Crystal	Symmetry	Functional	Result
MnVO$_3$-II	-	r2SCAN+U	⟨V$_{Bader}$⟩(Mn) 9.5 Å^3; ⟨V$_{Bader}$⟩(V) 6.8 Å^3; ⟨V$_{Bader}$⟩(O) 11.2 Å^3
tetragonal Ir$_2$MoIn	No. 123	DFT-r2SCAN	⟨V$_{Bader}$⟩(Ir) 18.1 Å^3; ⟨V$_{Bader}$⟩(Mo) 12.4 Å^3; ⟨V$_{Bader}$⟩(In) 14.4 Å^3
tetragonal TaPt$_9$Cu$_2$	No. 123	DFT-r2SCAN	⟨V$_{Bader}$⟩(Ta) 11.3 Å^3; ⟨V$_{Bader}$⟩(Pt) 16.3 Å^3; ⟨V$_{Bader}$⟩(Cu) 10.2 Å^3
tetragonal La$_2$RuAgN	No. 123	DFT-r2SCAN	⟨V$_{Bader}$⟩(La) 22.2 Å^3; ⟨V$_{Bader}$⟩(Ru) 23.5 Å^3; ⟨V$_{Bader}$⟩(Ag) 28.2 Å^3; ⟨V$_{Bader}$⟩(N) 11.5 Å^3
La4RuRh	C2/c	DFT-r2SCAN	⟨V$_{Bader}$⟩(La) 30.4 Å^3; ⟨V$_{Bader}$⟩(Ru) 32.4 Å^3; ⟨V$_{Bader}$⟩(Rh) 32.4 Å^3
triclinic C$_{20}$H$_{32}$CoN$_6$O$_{12}$	No. 2	r2SCAN+rVV10	⟨V$_{Bader}$⟩(N) 9.6 Å^3; ⟨V$_{Bader}$⟩(H) 5.0 Å^3; ⟨V$_{Bader}$⟩(Co) 9.2 Å^3; ⟨V$_{Bader}$⟩(C) 9.9 Å^3; ⟨V$_{Bader}$⟩(O) 16.9 Å^3
triclinic C$_{12}$H$_8$O$_3$S	No. 2	r2SCAN+rVV10	⟨V$_{Bader}$⟩(C) 10.3 Å^3; ⟨V$_{Bader}$⟩(H) 6.3 Å^3; ⟨V$_{Bader}$⟩(O) 17.3 Å^3; ⟨V$_{Bader}$⟩(S) 6.6 Å^3
YCo3Si7	R-3c	DFT-r2SCAN	⟨V$_{Bader}$⟩(Y) 13.0 Å^3; ⟨V$_{Bader}$⟩(Co) 13.0 Å^3; ⟨V$_{Bader}$⟩(Si) 13.4 Å^3